Computed values

r2SCAN+rVV10 predicts that C2H6N4NaO4P in C2/c has a mean phonon frequency (Na) of 207 cm-1, a mean phonon frequency (C) of 1002 cm-1, a mean phonon frequency (P) of 610 cm-1, a mean phonon frequency (O) of 497 cm-1, a mean phonon frequency (N) of 684 cm-1 and a mean phonon frequency (H) of 1719 cm-1.
r2SCAN+rVV10 gives HfNI in #166 a rms displacement along one axis at 298 K (Hf) of 0.066 Å, a rms displacement along one axis at 298 K (N) of 0.075 Å and a rms displacement along one axis at 298 K (I) of 0.085 Å.
HSE06 + spin-orbit coupling predicts that holes in La2Ti2O7 in P21 (remark: The holes are so heavy that they may hop rather than move in bands, which the calculation assumes) has a Seebeck coefficient at 900 K (doping 1e+18 per cm³) of 816 μV/K, a Seebeck coefficient at 900 K (doping 1e+19 per cm³) of 618 μV/K, a Seebeck coefficient at 900 K (doping 1e+20 per cm³) of 420 μV/K and a Seebeck coefficient at 900 K (doping 1e+21 per cm³) of 224 μV/K.
r²SCAN predicts that La₃ONSe₂ in #12 (at 300 K) has a lattice thermal conductivity (a) of 2.2 W/(m K), a lattice thermal conductivity (b) of 3.8 W/(m K) and a lattice thermal conductivity (c) of 1.8 W/(m K).